ordered In₀.₅Al₀.₅N (P3m1), neutral Al vacancy (site 1 of 2), 32-atom cell, from the pure elements by DFT (PBEsol) => formation energy E_f 8.19 eV
cassiterite (SnO₂), neutral interstitial Li, 24-atom cell, Sn-rich by MACE-MPA-0 (machine-learned potential) => formation energy E_f -1.12 eV
Sn3Si4Ge7 (I-4m2), neutral Ge vacancy (site 1 of 4), 28-atom cell, from the pure elements by SevenNet-l3i5 (machine-learned potential) => formation energy E_f 2.35 eV
CaPd3O4 (Pm-3n), neutral Ca vacancy, 32-atom cell, from the pure elements by RPBE (remark: doubtful: it includes the strain energy of another functional's geometry) => formation energy E_f 5.99 eV
GeSb₂Te₄ (R3m), neutral Te vacancy (next to 3 Sb), 28-atom cell, from the pure elements by PET-MAD-S 1.6 (machine-learned potential) (remark: doubtful: it includes the strain energy of another functional's geometry) => formation energy E_f 1.35 eV
ordered Ba₀.₅Sr₀.₅TiO₃ (P4mm), neutral O vacancy (site 2 of 4), 30-atom cell, from the pure elements by SevenNet-l3i5 (machine-learned potential) => formation energy E_f 5.09 eV
ordered Zr₀.₂₅Ti₀.₇₅O₂ (C222), neutral O vacancy (site 2 of 3), 36-atom cell, from the pure elements by DFT (PBE) => formation energy E_f 5.21 eV
GaAl₂PAs₂ (Cm), neutral P on the Ga site, 36-atom cell, from the pure elements by r2SCAN meta-GGA => formation energy E_f 2.90 eV
ordered Sn₀.₁Si₀.₄Ge₀.₅ (Cm), neutral Si on the Ge site (site 4 of 5), 30-atom cell, from the pure elements by PET-MAD-S 1.6 (machine-learned potential) => formation energy E_f 0.04 eV
HgP₄ (P2₁/c), neutral Hg vacancy, 40-atom cell, P-rich by PET-OMat-S+D3(BJ) (machine-learned potential) (remark: doubtful: it relaxed to a cell whose proportions differ from the given one's by over 8%) => formation energy E_f 0.88 eV
Mn6FeCu (Pm-3), neutral Cu vacancy, 32-atom cell, from the pure elements by r2SCAN meta-GGA (remark: doubtful: it includes the strain energy of another functional's geometry) => formation energy E_f 1.21 eV
NiTi₂ (Fm-3m), neutral Ni vacancy, 24-atom cell, Ni-rich by DFT (PBEsol) => formation energy E_f 1.88 eV